DFT results

| Crystal | Symmetry | Functional | Result |
|---|---|---|---|
| Zn<sub>3</sub>Au<sub>2</sub>La<sub>3</sub> | Cmcm, #63 | r2SCAN meta-GGA | real part of the relative permittivity at 633 nm -9.5; ε<sub>2</sub> at 633 nm 12 |
| IrRh<sub>2</sub>Li<sub>3</sub>O<sub>6</sub> | C2/m, #12 | r²SCAN shifted to the HSE06 gap | direct optical absorption onset E<sub>onset</sub> at 1 μm⁻¹ 3.00 eV; computed offset of the absorption onset above the band gap 0.04 eV; direct optical absorption onset E<sub>onset</sub> at 10 μm⁻¹ 3.37 eV; α at 589 nm (direct transitions only) 0.00 per μm; theoretical maximum power conversion efficiency of a 0.5 μm thick solar cell from direct absorption 4.5 % |
| VLi<sub>2</sub>O<sub>2</sub>F | C2/m, #12 | r²SCAN+U shifted to the HSE06 gap | RI (long-wavelength limit) 1.93; electronic contribution to the dielectric constant 3.72; index of refraction n for 589 nm light 2.03; long-wavelength refractive-index anisotropy 0.350; birefringence (λ = 589 nm) 0.533; direct optical absorption onset E<sub>onset</sub> at 1 μm⁻¹ 3.03 eV |
| Ru<sub>2</sub>Ba<sub>3</sub>LiO<sub>9</sub> | Cmcm, #63 | r²SCAN shifted to the HSE06 gap | computed offset of the absorption onset above the band gap 0.23 eV; direct optical absorption onset E<sub>onset</sub> at 10 μm⁻¹ 0.88 eV; α at 589 nm (direct transitions only) 16 per μm; theoretical maximum power conversion efficiency of a 0.5 μm thick solar cell from direct absorption 10.8 % |
| GaRuMnNb | F-43m, #216 | r2SCAN meta-GGA | total magnetic moment per atom 0.00 Bohr magnetons per atom |
| NiK<sub>3</sub>O<sub>2</sub> | P4<sub>2</sub>/mnm, #136 | r2SCAN meta-GGA | E<sub>VBM</sub> − E<sub>VBM</sub>(opposite spin) 0.50 eV; opposite-spin CBM relative to the overall CBM 0.55 eV |
| Au<sub>2</sub>NaRb<sub>3</sub>As<sub>2</sub> | Pm, #6 | r²SCAN+rVV10 | E(VB) − E(VB−1) 0.46 eV |
| ZnPd<sub>2</sub>Mg<sub>6</sub> | P-3m1, #164 | r2SCAN meta-GGA | number of electrons in occupied 4d states per Pd atom 9.7; Pd 4d-band center vs. E<sub>F</sub> (occupied states) -3.16 eV; number of electrons in occupied 3d states per Zn atom 10; Zn 3d-band center vs. E<sub>F</sub> (occupied states) -7.72 eV |
| Ga<sub>3</sub>Fe<sub>7</sub> | C2/m, #12 | r2SCAN meta-GGA | average volume per atom 12.4 A^3/atom |
| Bi<sub>2</sub>MgBaRb<sub>2</sub> | Pmc2<sub>1</sub>, #26 | r²SCAN+rVV10 | average partial charge on rubidium by Bader partitioning 0.69 e; average partial charge on barium by Bader partitioning 1.24 e; average partial charge on magnesium by Bader partitioning 1.38 e; average partial charge on bismuth by Bader partitioning -2.00 e |
| ZnAgKCl<sub>4</sub> | P2<sub>1</sub>/m, #11 | r²SCAN+rVV10 | number of electrons in occupied 3p states per K atom 6.0; occupied K 3p band center relative to the valence band maximum -12.19 eV; number of electrons in occupied 4d states per Ag atom 9.9; occupied Ag 4d band center relative to the valence band maximum -1.36 eV; number of electrons in occupied 3d states per Zn atom 10; occupied Zn 3d band center relative to the valence band maximum -5.64 eV |
| MnCo2GaC | P4/mmm | r2SCAN meta-GGA | total magnetic moment per atom 0.00 Bohr magnetons per atom |
| CuNaF<sub>5</sub> | C2/c, #15 | r2SCAN meta-GGA | average volume per atom 13.0 A^3/atom |
| Al<sub>4</sub>Au<sub>2</sub>Sc<sub>3</sub> | C2/m, #12 | r2SCAN meta-GGA | elastic stiffness constant C<sub>11</sub> 172 GPa; elastic stiffness constant C<sub>12</sub> 71.1 GPa; elastic stiffness constant C<sub>13</sub> 48.4 GPa; elastic stiffness constant C<sub>22</sub> 217 GPa; elastic stiffness constant C<sub>23</sub> 64.6 GPa; elastic stiffness constant C<sub>33</sub> 167 GPa |
| CeNi4PdH7 | F-43m | r2SCAN meta-GGA | interband part of Im ε(ω) at a photon energy of 0.5 eV 31; interband part of Im ε(ω) at a photon energy of 0.75 eV 42; interband part of Im ε(ω) at a photon energy of 1 eV 40; interband part of Im ε(ω) at a photon energy of 1.25 eV 35; interband part of Im ε(ω) at a photon energy of 1.5 eV 24; interband part of Im ε(ω) at a photon energy of 2 eV 15 |
| Gd<sub>2</sub>OS<sub>2</sub> | P2<sub>1</sub>/c, #14 | r2SCAN meta-GGA | elastic stiffness constant C<sub>11</sub> 144 GPa; elastic stiffness constant C<sub>12</sub> 68.4 GPa; elastic stiffness constant C<sub>13</sub> 52.4 GPa; elastic stiffness constant C<sub>22</sub> 153 GPa; elastic stiffness constant C<sub>23</sub> 76.2 GPa; elastic stiffness constant C<sub>33</sub> 153 GPa |
| VK<sub>2</sub>RbO<sub>4</sub> | I-42m, #121 | r2SCAN meta-GGA | EFG tensor eigenvalue V<sub>zz</sub> for O -1.64 ×10²¹ V/m²; O quadrupolar asymmetry parameter η<sub>Q</sub> 0.69; modulus of the oxygen nuclear quadrupole coupling e²Qq/h 1.01 MHz; highest NQR transition frequency for O 0.282 MHz |
| Bi<sub>3</sub>PdSr<sub>2</sub> | Pmm2, #25 | r²SCAN+rVV10 | N(E<sub>F</sub>) with SOC 0.31 per eV per atom |
| GaMg<sub>2</sub>Si | Amm2, #38 | r2SCAN meta-GGA | computed E<sub>gap</sub> 0.00 eV |
| Zr3ZnN | Cmcm | r2SCAN meta-GGA | energy width ΔE of the hyperbolic window 0.00 eV; absorptive part ε<sub>2</sub> of the interband dielectric function averaged from 800 to 2500 nm 26 |
| anti-Ruddlesden–Popper Bi<sub>2</sub>Ca<sub>4</sub>O | - | r²SCAN+rVV10 shifted to the HSE06 gap | ordinary refractive index at 589 nm 3.66; n<sub>c</sub>(589 nm) 3.40 |
| ZnHgTe<sub>2</sub> | Pmc2<sub>1</sub>, #26 | HSE06 hybrid DFT | computed E<sub>gap</sub> 1.00 eV |
| TbBrCl<sub>2</sub> | C2/m, #12 | r²SCAN+rVV10 | shortest Tb–Cl bond length 2.65 Å; shortest Tb–Br bond length 2.80 Å |
| ZrLiRbSe<sub>3</sub> | P2<sub>1</sub>/m, #11 | r²SCAN+rVV10 | electron density-of-states effective mass 2.3 mₑ; effective density of states for electrons at T = 300 K 8.8e+19 cm⁻³; spacing of the two lowest CBs 0.22 eV; hole eff. mass 0.90 mₑ; hole DOS effective mass 3.7 mₑ; effective density of states for holes at T = 300 K 1.8e+20 cm⁻³ |